Simulation summary

beta-Ga2O3 [C2/m], sulfur substituting for oxygen paired with chlorine substituting for oxygen, charge +1, on the O site with 3 Ga at 1.84 to 1.94 Å, atom: Ga with 4 O at 1.90 to 2.07 Å, 1 S at 2.29 Å and 1 Cl at 2.47 Å, 2.3 Å from the defect
functional: PBEsol ΔSCF on r²SCAN geometries
remark: such values missed their lab check, which had only other elements
Ga 2p binding energy shift with respect to the corresponding site in the pristine bulk: 0.66 eV
Ga 2p binding energy minus its site-averaged value in the defect-free lattice: 0.60 eV

bilayer of GaSe-type GaInTe2 (Te-Ga-In-Te from the bottom) in AbbA CbbC stacking, stacking listed bottom to top, anions in uppercase
functional: r²SCAN+rVV10
remark: not checked against measurements
calculated bandgap: 1.21 eV

neodymium-doped HfO2 in the polar Pca2_1 phase, Nd on 6.25% of cation sites with compensating V_O on 1.56% of O sites, uniform cation-plane-crossing switching path through Pbcm (oxygen crosses), (001) film, ε_biax = 0%, one quasirandom Hf30Nd2O63 cell
functional: LDA
remark: the same calculation in r2SCAN+rVV10 missed its lab check; real films switch at far lower fields
intrinsic coercive field for forward switching, from the steepest slope of the energy path: 19.0 MV/cm
intrinsic coercive field from the maximum slope of the switching path, backward: 18.5 MV/cm

RhCl(PF3)2 on CO-precovered Rh(111) (7.6 CO/nm²), in-plane cell area 1.57 nm²
functional: rev-vdW-DF2
Bader charge on the adsorbate (net): -0.01 e
work-function difference between the surface with and without the adsorbate: -0.33 eV
highest harmonic vibrational frequency of the adsorbate: 877 1/cm

near-interface O vacancy with incorporated H in the SiO2/Si(001) stack, 0.5 angstroms inside the SiO2 (amorphous) from interface 1
functional: HSE06
remark: one site in one model; the passivant doesn't stay bonded at the defect; its rebonding leaves an atom further out short of a bond; this method missed its lab check
isotropic hyperfine coupling constant A_iso of the 29Si nucleus with the most spin density, charge state +2: -583.5 MHz

Si-I, interstitial rhodium, charge +1, spin 1, about Td symmetry, nucleus: Si with 4 Si at 2.36 Å, 6.08 Å from the atom with the most spin, mean of 24 alike
functional: DD-PBE0 on HSE06 geometries
remark: the isotropic part lacks core polarization
²⁹Si a_iso: -0.56 MHz
anisotropic ²⁹Si hyperfine constant b (A∥ = a + 2b): -0.54 MHz

bare monoclinic ZrO2(-111), ligand transfer O* + PCl3 → O-PCl2* + Cl*, which hands Cl to a top Zr atom (originally bonded to 6 O), 1.33 nm² cell
functional: r²SCAN+rVV10
remark: other bonds change too; the saddle may be that of another motion
zero-point correction to the activation barrier (from an intermediate): -0.03 eV
ΔZPE of the transition state relative to the separated reactants: 0.00 eV

amorphous Al2O3 surface at a coverage of 7.2 OH per nm², C atom (in C12H31MoN4; bonded to 3 H and N; C-N 1.47 Å) of reacted Mo(NtBu)2(NMe2)2 (turned into C12H31MoN4 (with H from the slab, on O)), θ = 0.45 nm⁻²
functional: r²SCAN ΔSCF on r²SCAN+rVV10 geometries
remark: its lab check passed, but had no case like this; one small patch, and a learned potential made the glass; the surface is metastable, as it has a lower form; other products may be lower
BE(C 1s) relative to E_vac of the surface prior to adsorption (single-line experimental calibration): 291.55 eV

Ni [Fm-3m], [010] step on the (100) surface, non-reconstructed (301) vicinal slab, 1 ML step height, 5.2 Å terrace width
functional: RPBE on rescaled PBEsol geometries
remark: such dipoles came out smaller than the few measured ones
step dipole moment per repeat unit (positive when it reduces the work function): 0.173 D

bare (110) face of Mo, one impact of a neutral 75 eV Ar atom, incident perpendicular to a 0 K slab, targeted 0.1 Å from the middle of the widest opening between the top atoms, undeflected path passing 1.56 Å from one top Mo atom and 1.72 Å from another, depths positive below and negative above the uppermost host atom
functional: r²SCAN molecular dynamics
remark: one trajectory, not a mean
kinetic energy of the projectile at t = 305.7 fs: 2.29 eV

exchange reaction BHBr2(g) + SiH4(g) → BH2Br(g) + SiH3Br(g)
functional: r²SCAN-D4//ωB97X-D3(BJ)
remark: not checked against measurements
ΔHr(T = 298 K): -2.6 kJ mol⁻¹

B4C [Cm], interstitial silver
functional: DD-RSH-CAM
remark: a lower state may be missing; the guest may have taken a host atom's site; a further charge may be stable; this method missed its lab check
lowest charge state that is stable: -3 e

excess sulfur atom in a-Ru50Ta50, in one cell, at the highest saddle of the easiest endless path, with nearby atoms Ru 2.15, Ru 2.21, Ta 2.37, Ru 2.38, Ta 2.52, Ta 2.55, Ta 2.71 Å away, without zero-point energy
functional: r²SCAN
remark: not checked against measurements; the chain of hops may not join up in DFT; for H in metallic glasses such barriers are mostly above the measured ones; a learned potential made the glass
activation energy for permeation per atom relative to triplet S2 gas: 0.35 eV
diffusion activation energy: 2.39 eV

tetragonal P42/nmc ZrO2 with Ca and W substituting 3.12% and 3.12% of the cations, respectively, zero external stress, random alloy modelled by one Zr30CaWO64 SQS
functional: LDA
remark: not checked against measurements
average ion-clamped dielectric constant ε∞: 5.59

Re [P63/mmc], niobium diffusion by exchange with a vacancy, occupying the Re lattice site, associated with a missing Re atom
functional: r²SCAN
Bader charge on Nb in the most stable configuration: 1.12 e
magnetic moment of the niobium atom in the minimum-energy configuration: 0 μB
relaxation volume in the lowest-energy state: -1.5 Å³
shortest Nb-Re distance in the lowest-energy state: 2.71 Å

amorphous phase of In-Ga-Zn-O with 2:1:3 cation stoichiometry, In atom (bonded to 6 O; 2.52 Å from the defect) at interstitial H (charge -1; as a hydroxyl; nearest metals Zn at 2.5 Å, In at 2.5 Å, Zn at 2.5 Å, Zn at 2.6 Å and In at 2.7 Å)
functional: LAK on r²SCAN geometries
remark: such values missed their lab check, which had only other elements; a learned potential made the glass; it may ionize in a larger cell; metals trap two of the electrons, and in HSE06 such forms are almost never as stable as charge +1
¹¹⁵In C_Q: 115 MHz

reaction Ir(CH2CHCH2)(CO)3* + H* → Ir(CO)3* + CH3CHCH2* on the Ir(100) surface
functional: RPBE//rev-vdW-DF2
remark: only an estimate, as no saddle converged
ΔE‡ from the separately adsorbed reactants: 0.79 eV

a Si dangling bond (backed by three O) near the interface of SiO2 on Si0.5Ge0.5(001) strained to Si, 3.6 Å into the amorphous SiO2 from interface 2, total charge 0, reaction: Si-H + H′2 → Si-H′ + HH′
functional: r²SCAN + harmonic transition-state theory
remark: one path at one site in one model; an end point may not be fully relaxed; only H's modes are counted; no tunnelling; the same calculation in HSE06 missed its lab check
forward H/D kinetic isotope effect at 125 °C: 2.1
forward H/D kinetic isotope effect at 400 °C: 2.0

bulk BaF2 [Fm-3m], etch reaction BaF2(s) + TMEDA(g) → BaF2(TMEDA)(g) (TMEDA = tetramethylethylenediamine)
functional: rev-vdW-DF2//r²SCAN+rVV10
remark: only r2SCAN+rVV10 has a lab check's verdict
ΔE_rxn per atom removed (overall reaction): 2.54 eV

thermal ALD of Co on Co(0001) from Co(tmeda)Cl2, then O2, then CH3OH, doses: 10 Pa for 2 s then 100 Pa for 10 s then 100 Pa for 10 s, with 5 s purges, tmeda: tetramethylethylenediamine
functional: a mean-field microkinetic model on optB88-vdW//rev-vdW-DF2 (worse than guessing on published processes)
remark: this model missed its lab check; the model has no sink for the precursor's carbon, so any that stays limits growth; no growth of Co, with solid Co3O4 favoured; that may be false, as this functional puts deposition too far uphill
net growth per cycle of cobalt at a deposition temperature of 300 °C: 0.00 atoms/nm²
net growth per cycle of cobalt at a deposition temperature of 400 °C: 0.00 atoms/nm²

polar orthorhombic (Pca21) HfO2 with Al on 12.5% of the cation sites and Mo on 6.25% of the cation sites, zero external stress, single Hf26Al4Mo2O64 SQS cell, concerted ferroelectric switching by O migration across the cation layers via Pbcm
functional: PBEsol
remark: the same calculation in r2SCAN+rVV10 missed its lab check; real films switch at far lower fields
intrinsic coercive field for forward switching, from the steepest slope of the energy path: 15.5 MV/cm
intrinsic coercive field from the maximum slope of the switching path, backward: 16.3 MV/cm

In_Al defect near the interface between amorphous Al2O3 and the amorphous In3GaZn2O8 beneath it, at a depth of 2.3 Å in amorphous Al2O3 from interface 1, 4-fold coordinated by O
functional: HISS
remark: one site in one model; shallow levels aren't counted
Fermi-level-independent charge state in the band gap of amorphous In3GaZn2O8: 0.00 e

orthorhombic perovskite ZrPbO3 [Pbam], ruthenium substituting for zirconium
functional: r²SCAN
remark: the spin is unsure
number of unpaired electrons in the +4 charge state: 0.0
number of unpaired electrons in the +3 charge state: 1
number of unpaired electrons in the +2 charge state: 2
number of unpaired electrons in the +1 charge state: 3
number of unpaired electrons in the 0 charge state: 2
number of unpaired electrons in the -1 charge state: 1

a free-standing (100) film of 8 cation layers cut from tetragonal (P42/nmc) Hf0.5Zr0.5O2, indexed on a 3.6 × 3.6 × 5.2 Å cell, Hf and Zr in alternate planes, with 5 H2O taken up on each face per 37 Å² cell
functional: r²SCAN+rVV10
remark: not checked against measurements; it may have no barrier to the lower form; some molecules are loosely bound and turn easily; sensitive to the arrangement of H; only metastable; the k-mesh can miss a band edge
EA (bulk band edge, mean of both faces): 1.20 eV